Simulation summary

Within PBEsol+DMFT, P substituting for Ni in LaNiO3 (R-3c) (1 in 8) (remark: doubtful: the result may owe much to the strain of another method's geometry) is found to have a largest persistent d-electron local moment in the paramagnet of 1.491 μ_B and a maximum short-time (τ = 0) d-shell moment of 1.689 μ_B. Within PBEsol+DMFT, BaAgCrTe3 (P21/m, monoclinic) is found to have a largest persistent d-electron local moment in the paramagnet of 3.399 μ_B and a maximum short-time (τ = 0) d-shell moment of 3.596 μ_B. Within PBEsol+DMFT, the point defect Ti_Cr in CrIr3 (Pm-3m, cubic) (1 of 8 replaced) is found to have a largest persistent d-electron local moment in the paramagnet of 1.053 μ_B and a maximum short-time (τ = 0) d-shell moment of 2.259 μ_B. Within PBEsol+DMFT, La2BiFeO6 (R3, rhombohedral) is found to have a largest persistent d-electron local moment in the paramagnet of 4.739 μ_B and a maximum short-time (τ = 0) d-shell moment of 4.764 μ_B. Within PBEsol+DMFT, the (100) surface of FePdNi4 (C2/m) (3.8 Å film) is found to have a largest persistent d-electron local moment in the paramagnet of 2.646 μ_B and a maximum short-time (τ = 0) d-shell moment of 2.816 μ_B. Within PBEsol+DMFT, TaNiAl2(110) surface (P4/mmm, tetragonal) (4.0 Å thick film) is found to have a largest persistent d-electron local moment in the paramagnet of 0.045 μ_B, a maximum short-time (τ = 0) d-shell moment of 0.943 μ_B and a QP mass enhancement of 1.088. FeNi3S4 (P-43m, cubic) was studied in PBEsol+DMFT, where its largest persistent d-electron local moment in the paramagnet equals 0.786 μ_B and its maximum short-time (τ = 0) d-shell moment equals 1.974 μ_B. Within PBEsol+DMFT, a neutral Ag vacancy in Pd6NiAg (P4/mmm) (32-atom cell) is found to have a largest persistent d-electron local moment in the paramagnet of 0.862 μ_B and a maximum short-time (τ = 0) d-shell moment of 1.047 μ_B. CoAg2Cu2(001) surface (I4/mmm, tetragonal) (9.0 Å thick film) was studied in PBEsol+DMFT, where its largest persistent d-electron local moment in the paramagnet equals 1.617 μ_B, its maximum short-time (τ = 0) d-shell moment equals 1.839 μ_B and its QP mass enhancement equals 4.572. Within PBEsol+DMFT, Hf4Zr4Ir4Co3Ni (P-43m) (remark: not the ground state) is found to have a largest persistent d-electron local moment in the paramagnet of 0.761 μ_B, a maximum short-time (τ = 0) d-shell moment of 1.528 μ_B and a QP mass enhancement of 1.594. D03 trimanganese silicide was studied in PBEsol+DMFT, where its largest persistent d-electron local moment in the paramagnet equals 2.233 μ_B and its maximum short-time (τ = 0) d-shell moment equals 2.705 μ_B. Within PBEsol+DMFT, a (111) surface slab of Ir3Rh (around 9 angstroms thick, outermost rhodium swapped out for cobalt) is found to have a largest persistent d-electron local moment in the paramagnet of 0.844 μ_B, a maximum short-time (τ = 0) d-shell moment of 1.677 μ_B and a QP mass enhancement of 1.392. Within PBEsol+DMFT, Cu substituting for Fe in ScFe4Ga (F-43m) (1 in 16) is found to have a largest persistent d-electron local moment in the paramagnet of 1.492 μ_B and a maximum short-time (τ = 0) d-shell moment of 2.219 μ_B. The neutral point defect Cu_i in BaSr2CrF8 (P-1, triclinic) (supercell size: 36 atoms) was studied in PBEsol+DMFT, where its largest persistent d-electron local moment in the paramagnet equals 3.935 μ_B and its maximum short-time (τ = 0) d-shell moment equals 3.961 μ_B. The point defect Pd_Cd in Ag2CdSiS4 (Pmn21, orthorhombic) (1 of 4 replaced) was studied in PBEsol+DMFT, where its largest persistent d-electron local moment in the paramagnet equals 0.149 μ_B and its maximum short-time (τ = 0) d-shell moment equals 0.755 μ_B. Within PBEsol+DMFT, the point defect In_Li in lithium niobite (LiNbO2) (P63/mmc, hexagonal) (1 of 8 replaced) is found to have a largest persistent d-electron local moment in the paramagnet of 0.024 μ_B and a maximum short-time (τ = 0) d-shell moment of 1.517 μ_B. Within PBEsol+DMFT, BaNiIrAs2 (F222, orthorhombic) is found to have a largest persistent d-electron local moment in the paramagnet of 0.096 μ_B, a maximum short-time (τ = 0) d-shell moment of 1.004 μ_B and a QP mass enhancement of 1.147. MoCo2 (P63/mmc) was studied in PBEsol+DMFT, where its largest persistent d-electron local moment in the paramagnet equals 0.302 μ_B, its maximum short-time (τ = 0) d-shell moment equals 1.786 μ_B and its QP mass enhancement equals 1.452. Within PBEsol+DMFT, MnCu2Ga(110) surface (Fm-3m, cubic) (8.3 Å thick film) is found to have a largest persistent d-electron local moment in the paramagnet of 3.832 μ_B and a maximum short-time (τ = 0) d-shell moment of 3.915 μ_B. The neutral point defect V_Mn (11-fold site) in Mn7P4 (P-6m2, hexagonal) (supercell size: 33 atoms) was studied in PBEsol+DMFT, where its largest persistent d-electron local moment in the paramagnet equals 3.508 μ_B and its maximum short-time (τ = 0) d-shell moment equals 3.669 μ_B. The point defect Cr_V in VRh3 (Pm-3m, cubic) (1 of 8 replaced) was studied in PBEsol+DMFT, where its largest persistent d-electron local moment in the paramagnet equals 1.758 μ_B and its maximum short-time (τ = 0) d-shell moment equals 2.675 μ_B. Fe2Al3Si (Fd-3m, cubic) was studied in PBEsol+DMFT, where its largest persistent d-electron local moment in the paramagnet equals 0.240 μ_B and its maximum short-time (τ = 0) d-shell moment equals 1.644 μ_B. Within PBEsol+DMFT, MnPd5Bi (P4/mmm) is found to have a largest persistent d-electron local moment in the paramagnet of 4.134 μ_B and a maximum short-time (τ = 0) d-shell moment of 4.207 μ_B. Within PBEsol+DMFT, ScCo4Zn (F-43m, cubic) is found to have a largest persistent d-electron local moment in the paramagnet of 0.562 μ_B and a maximum short-time (τ = 0) d-shell moment of 1.510 μ_B.